Calculations on Ag1 Cu2 Sn1 (P-6m2) (biaxial ε∥ = -1.6%, (0001) plane) with PET-OMAD-S (machine-learned potential) yield a strain-induced change in total energy of 3.408 meV/atom and a mean in-plane normal stress in the tension-positive convention of -1.969 GPa.
With rev-vdW-DF2, we obtain for Bi3 Ge1 S7 Sb1 (P3m1) (biaxial ε∥ = -2%, (0001) plane) an electron band mass of 0.23 m0.
With PBE0@PBE, we obtain for InGaPAs (P3m1) (+0.5% biaxial strain in the (11-20) plane) a calculated band gap Eg of 1.67 eV.
Calculations on Ge2 La1 Ni2 (I4/mmm) (uniaxial strain ε = -1% along [001]) with DFT (LDA) yield a cell volume per atom of 16.5 Å³/atom.
Calculations on Cd1 Ge1 Pb1 S4 (I-4) (biaxial ε∥ = +1.2%, (001) plane) with DFT-PBE yield a strain-induced change in total energy of 0.699 meV/atom and a mean in-plane normal stress in the tension-positive convention of 0.322 GPa.
Calculations on SrAl2HfO6 (P4/mmm) with DFT (r2SCAN) (remark: doubtful) yield a hole effective mass mh* harmonically averaged over directions of 0.855 m0.
Calculations on Sr2HfRuO6 (P4/mcc) (+1.2% biaxial strain in the (001) plane) with DFT-PBE yield a perpendicular strain ε⊥ along the (001) normal of -0.625 %.
With DFT-PBE, we obtain for Ca4 O6 Pt1 (R-3c) (remark: doubtful: it includes the strain energy of another functional's geometry) a heat of formation of -2.31 eV atom⁻¹.